bare monoclinic ZrO2(-111), reaction Zr(tfac)2* + Htfac(g) → Zr(tfac)3* + H* (on O) (tfac = trifluoroacetylacetonate) at a top Zr atom (originally bonded to 6 O), 1.33 nm² cell by rev-vdW-DF2//r²SCAN+rVV10 (remark: not checked against measurements; a state may be metastable; crowded by its periodic images; the last uptake includes an O atom's return to its site) => energy change on ligand uptake -0.16 eV
α-AlF3(01-12) at its sixfold site, reaction Al(CH3)* + F* + CH4(g) → Al(CH3)2* + HF(g) at a top Al atom (originally bonded to 6 F), 1.92 nm² cell by RPBE//r²SCAN+rVV10 (remark: not checked against measurements) => energy change on ligand uptake 2.85 eV